Computed values

| Compound | Symmetry | Case | Method | Energy relative to the unstrained cell [meV/atom] | Uniaxial stress, positive in tension [GPa] |
|---|---|---|---|---|---|
| trigonal Ir2Rh3Ag | P3m1 | ε_[0001] = -1.5%, uniaxial | PET-MAD-S 1.6 (machine-learned potential) | 3.834 | -5.638 |